We ran LC-ωPBE-D3(BJ)/SMD//B3LYP-D4 on the aqueous cleavage of the Sn-O bond of Sn(OH)3-OZn(OH)(H2O)2 (a cluster model of an oxide of In, Ga, Zn or Sn, such as IGZO or ITO) by HF2⁻ (3 further explicit waters, etchant at 1 mol/L, a path on which the metal first binds the new group) (remark: this method missed its lab check; in ωB97M-V/SMD it lies below a neighboring minimum, so is no barrier from that side; includes the metal's uptake of water; the metal may hold too few waters; forms with a further bridge, which can be much lower, were left out) and found that its relative Gibbs energy of TS2 (hydrogen transfer, 25 °C, separated reactants as zero) is -78.6 kJ/mol.

When the cleavage of the Si–Br bond in Si(SiH₃)₃–Br (a cluster model of halogen-etched silicon) by H₃PO₄ in aqueous solution (3 further explicit waters, etchant at 1 mol/L, associative path) is calculated with r2SCAN-D4/SMD//B3LYP-D4 (remark: this method missed its lab check; no saddle was found, so a constrained structure stands in for it), the ΔG_TS2 relative to the free reactants (Si-Br breaking, T = 25 °C) is 50.7 kJ/mol.

We ran LC-ωPBE-D3(BJ)/SMD//B3LYP-D4 on the aqueous cleavage of the Si-Si bond of Si(BH3⁻)(SiH3)(OH)-SiH3 (a cluster model of silicon with boron) by HF (3 further explicit waters, etchant at 1 mol/L, direct path with no adduct) (remark: this method missed its lab check; in ωB97M-V/SMD it lies below a neighboring minimum, so is no barrier from that side) and found that its free energy of the second transition state (2 hydrogen transfers) with respect to the isolated reactants at 25 °C is 72.3 kJ/mol.

We ran LC-ωPBE-D3(BJ)/SMD//B3LYP-D4 on the aqueous cleavage of the Si-C bond of Si(OH)3-CH2OH (a cluster model of a low-k film, as made or after a plasma) by acid hydrolysis with H3O⁺ (3 further explicit waters, etchant at 1 mol/L, dissociative path) (remark: this method missed its lab check; no saddle was found, so a constrained structure stands in for it; probably too high, as the hydronium must stay beside the bond) and found that its ΔG(separated reactants → TS2) for Si–O bond formation with transfer of H at 25 °C is 139.0 kJ/mol.

When the aqueous cleavage of the Si-O bond of Si(OH)2-O in the ring Si(OH)2O(Si(OH)2O) (a cluster model of strained SiO2) by HF with H3O⁺ (3 further explicit waters, etchant at 1 mol/L, its parts already together, associative path) is calculated with ωB97M-V/SMD//B3LYP-D4 (remark: this method missed its lab check; a structure keeps a stray imaginary mode), the ΔG_TS2 (Si-O breaking + 3 H transfers, T = 25 °C, relative to the free reactants) is 6.3 kJ/mol.

When the aqueous cleavage of the Si-O bond of Si(OH)-O at a corner of the cube Si8O12, whose other corners bear H (a cluster model of SiO2) by HF with H3O⁺ (3 further explicit waters, etchant at 1 mol/L, its parts already together, associative path) is calculated with r2SCAN-D4/SMD//B3LYP-D4 (remark: this method missed its lab check; in ωB97M-V/SMD it lies below a neighboring minimum, so is no barrier from that side), the relative Gibbs energy of TS2 (hydrogen transfer, 25 °C, separated reactants as zero) is 36.9 kJ/mol.

When H₂PO₄⁻-promoted hydrolytic scission of the Si–N bond of the Si3N4 model cluster Si(NH₂)₂F-NHSiH₃ in water (3 further explicit waters, etchant at 1 mol/L, associative path) is calculated with r2SCAN-D4/SMD//B3LYP-D4 (remark: this method missed its lab check; in ωB97M-V/SMD it lies below a neighboring minimum, so is no barrier from that side), the relative Gibbs energy of TS2 (hydrogen transfer, 25 °C, separated reactants as zero) is 6.0 kJ/mol, the ΔG‡ for H transfer via TS3 measured from the separated reactants at 25 °C is -11.2 kJ/mol and the Gibbs energy of the sixth transition state relative to the separated reactants (H transfer, 25 °C) is -34.7 kJ/mol.

When the aqueous cleavage of the Ge-O bond of Ge(GeH3)3-OGeH3 (a cluster model of germanium's native oxide) by OH⁻ (3 further explicit waters, etchant at 1 mol/L, associative path) is calculated with r2SCAN-D4/SMD//B3LYP-D4 (remark: this method missed its lab check; no saddle was found, so a constrained structure stands in for it), the ΔG_TS2 relative to the free reactants (Ge-O breaking, T = 25 °C) is 34.1 kJ/mol.